Simulation summary

compound  space group  functional  remark  result
Sr3Ga2As4  C2/c, no. 15  strained cells' stresses (r²SCAN+rVV10)  -  longitudinal modulus, as AMSET was given it 88 GPa
Y5SbTe4  I4/m, no. 87  r²SCAN+rVV10  -  formation energy -1.54 eV/atom
Y3Ti4O12  Im-3m, no. 229  r2SCAN  -  formation energy -3.40 eV/atom
RuNbO4  I4_1md, no. 109  r2SCAN  the magnetic order is undecided  largest atomic moment 0.59 μB; magnetisation 0.17 T; size of the spin polarisation at Fermi level 100 %; lead of parallel spins over the best other order 4 meV per magnetic atom